| Compound | Symmetry | System | Theory | Remark | Result | experimental value |
|---|---|---|---|---|---|---|
| PtPd3Fe12 | Im-3m | - | DFT-PBEsol | - | volume 12.4 Å³ per atom | - |
| InMoO4(0 0 1) surface | P2_1/c | 7.3 Å film | DFT-HSE06 | - | electron affinity 4.44 eV | - |
| PdCuAl2 | Fm-3m | Au substituting for Pd, 1 in 8 | MACE-MPA-0 (machine-learned potential) | - | substitution energy 1.27 eV | - |
| L12 FePd3 | Pm-3m | Y substituting for Pd, 1 in 24 | AM05 | doubtful | net spin moment of the cell 32.06 μB | - |
| YCaSe2F | P4/nmm | - | DFT-r2SCAN | - | lattice constant a 4.003 Å; lattice constant c 14.22 Å; density 4.460 g/cm³; mean distance to the nearest neighbour 2.565 Å; shortest distance between two atoms 2.365 Å | - |
| Zr2TiPdNi3P4 | Pm | - | optPBE-vdW | doubtful: it includes the strain energy of another functional's geometry | formation energy -0.92 eV per atom | - |
| CaScSe2 | P4/nmm | (100) surface, 4.0 Å film | vdW-DF3-opt2 | - | density of states within about 0.2 eV of the Fermi level 0.768 states/eV per atom | - |
| TaCs2Cl6 | P-3m1 | - | DFT-r2SCAN | - | lattice constant a 7.224 Å; lattice constant c 6.014 Å; density 4.029 g/cm³; mean distance to the nearest neighbour 2.681 Å; mean distance from Cs to its 12 nearest neighbours 3.669 Å | - |
| Al4Ga4N7P | Cm | neutral point defect V_{Ga} (site 2 of 4), 32-atom cell | DFT-r2SCAN | - | mean outward shift of the defect site's first shell of neighbours 0.185 Å; largest shift of a host atom 0.270 Å | - |
| PbTe | P63/mmc | (11-20) surface, 13.5 Å film | DFT (LDA) | - | ionization potential 4.51 eV | PbTe (Fm-3m): ionisation energy = 4.9 eV (photoemission threshold) |
| Ni7Ir3 | C2/m | neutral point defect H_{i}, 30-atom cell, Ir-rich | r2SCAN+SOC | doubtful: it includes the strain energy of another functional's geometry | formation energy 0.31 eV | - |
| Ca3LaRh4Sn8 | Cm | - | DFT-r2SCAN | - | density 7.434 g/cm³; mean distance to the nearest neighbour 2.810 Å; lattice constant a 8.773 Å; lattice constant b 14.96 Å; lattice constant c 5.934 Å; β of the conventional cell 111.7 ° | - |
| BiSeO | I4/mmm | point defect N_{O}, 1 in 10 | DFT-PBEsol | doubtful | net spin moment of the cell 0.496 μB; largest spin moment on one atom 0.042 μB | - |
| V3C2 | Cmcm | - | DFT (LDA) | doubtful: it includes the strain energy of another functional's geometry | formation energy -0.58 eV per atom | - |
| ordered Hf0.25Zr0.5Ti0.25S2 | - | neutral point defect V_{S} (site 8 of 8) in a sheet, 36-atom cell | r2SCAN+D3(BJ) | doubtful | work function 5.25 eV | - |
| Y2CF2 | - | (11-20) film, about 7 Å thick (on the ordered crystal's own axes), with Lu for the outermost Y | DFT-PBEsol | - | ionization potential 3.40 eV | - |
| stannite Cu2CdSiTe4 | I-42m | Mn substituting for Cu, 1 in 8 | PET-OMat-S (machine-learned potential) | - | substitution energy 0.58 eV | - |
| Ag2Mg3Sr2 | C2/m | point defect Au_{Mg} (next to 4 Ag and 2 Mg), 1 in 12 | PET-OMat-S (machine-learned potential) | - | substitution energy -0.76 eV | - |
| In2MgPo4 | I-4 | neutral point defect V_{In} (site 2 of 2), 35-atom cell, from the pure elements | SG4 | - | formation energy 1.80 eV | - |
| CuSbSe | Pmn2_1 | - | v2-sregTM | - | density of states within about 0.2 eV of the Fermi level 0.347 states/eV per atom | - |
| Cu3Mn4GdO12 | Im-3 | neutral point defect Cu_{Mn}, 40-atom cell | PBEsol+DMFT | - | largest lasting moment of a d shell in the paramagnet 2.931 μB; largest instantaneous moment of a d shell 3.116 μB | - |
| GaZn2CaSi | I-4m2 | - | DFT-r2SCAN | - | volume 18.2 Å³ per atom | - |
| OsLaRa2O6 | Fm-3m | neutral point defect V_{Ra}, 30-atom cell, from the pure elements | r2SCAN+D3(BJ) | not the ground state; doubtful: it includes the strain energy of another functional's geometry | formation energy 6.35 eV | - |
| 3R-MoS2 | - | point defect Rh_{Mo}, 1 in 16 | MS1 | - | calculated widest gap near the Fermi level 0.286 eV; calculated gap between filled and empty levels 0.286 eV | - |
| La4BiTe7 | P-4m2 | neutral Te vacancy (site 5 of 5), 24-atom cell, from the pure elements | DFT-HSE06 | doubtful: it includes the strain energy of another functional's geometry | formation energy 3.71 eV | - |
| ZrNbSe2Te2 | P2/m | Sb substituting for Te, 1 in 8 | r2SCAN+D3(BJ) | - | density of states within about 0.4 eV of the Fermi level 0.496 states/eV per atom | - |
| ordered PbSe0.5Te0.5(11-20) surface | R3m | 4.3 Å film | SOGGA | - | ionization potential 4.72 eV | - |
| Hf2Ge | P-62m | point defect Zr_{Hf} (11-fold site), 1 in 18 | DFT-PBEsol | - | density of states within about 0.4 eV of the Fermi level 0.542 states/eV per atom | - |
| Mo6Nb5Ti | Immm | neutral point defect V_{Nb} (site 2 of 3), 24-atom cell, from the pure elements | r2SCAN+SOC | doubtful: it includes the strain energy of another functional's geometry | formation energy 4.48 eV | - |
| PbFCl-type NdSF(1 0 0) surface | - | 3.9 Å film | DFT-HSE06 | - | net magnetic moment 1.00 μB per atom | - |
| In3Sc10Te3 | P-62m | neutral point defect V_{Sc} (next to 3 In, 10 Sc and 2 Te), 32-atom cell, from the pure elements | DFT-HSE06 | doubtful: it includes the strain energy of another functional's geometry | formation energy 2.50 eV | - |
| ordered In0.5Ga0.5Sb | R3m | neutral point defect In_{Ga} (site 1 of 2), 32-atom cell, from the pure elements | PET-OMAD-S (machine-learned potential) | - | formation energy 0.07 eV | - |